* amorphous In-Ga-Zn oxide (In:Ga:Zn = 3:2:1), O atom (bonded to 3 In and 1 Ga; 2.73 Å from the defect) at an O vacancy holding two H (charge 0; as two H on metals; the missing O was bonded to 2 In and 1 Ga; nearest metals Ga at 2.0 Å, In at 2.0 Å, In at 2.2 Å, Ga at 3.2 Å and Ga at 3.4 Å): r2SCAN (remark: not checked against measurements; a learned potential made the glass; with the core hole its sign may differ) initial-state O 1s binding-energy shift (relative to its element's mean in the defect-free film) 0.08 eV, initial-state O 1s binding-energy shift (relative to the same atom without the defect) -0.05 eV
* amorphous In-Ga oxide (In:Ga = 1:2), O atom (bonded to 1 In and 3 Ga; 2.57 Å from the defect) at an O vacancy (charge 0; the missing O was bonded to 1 In and 2 Ga; nearest metals Ga at 1.2 Å, In at 2.2 Å, Ga at 2.6 Å, Ga at 2.8 Å and Ga at 3.5 Å): r2SCAN (remark: not checked against measurements; a learned potential made the glass; with the core hole its sign may differ) initial-state O 1s binding-energy shift (relative to its element's mean in the defect-free film) 0.05 eV, initial-state O 1s binding-energy shift (relative to the same atom without the defect) -0.01 eV
* amorphous InGaZnO4 (cooled at 3 K/ps), O atom (bonded to 1 In, 1 Ga and 1 Zn; 2.47 Å from the defect) at interstitial H (charge -1; as H on metal; nearest metals Zn at 1.6 Å, Ga at 1.7 Å, Zn at 3.0 Å, Ga at 3.2 Å and In at 3.3 Å): r2SCAN (remark: not checked against measurements; a learned potential made the glass; usually not the lowest form at this charge; without the cell's charged background, about 0.2 eV higher per unit of positive charge; with the core hole its sign may differ) initial-state O 1s binding-energy shift (relative to its element's mean in the defect-free film) -0.10 eV, initial-state O 1s binding-energy shift (relative to the same atom without the defect) -0.37 eV
* amorphous indium gallium oxide with an atomic In:Ga ratio of 1:5, O atom (bonded to 2 In and 2 Ga; 3.37 Å from the defect) at an O vacancy with one H 3.2 Å away (charge -1; as H on metal; the missing O was bonded to 3 Ga; the metals nearest to the vacant site are Ga at 1.6 Å, In at 1.8 Å, Ga at 2.1 Å, Ga at 3.1 Å and Ga at 3.4 Å): r2SCAN (remark: not checked against measurements; a learned potential made the glass; metals trap two of the electrons, and in HSE06 such forms are almost never as stable as charge +1; without the cell's charged background, about 0.2 eV higher per unit of positive charge; with the core hole its sign may differ) initial-state O 1s binding-energy shift (relative to its element's mean in the defect-free film) -0.24 eV, initial-state O 1s binding-energy shift (relative to the same atom without the defect) -0.32 eV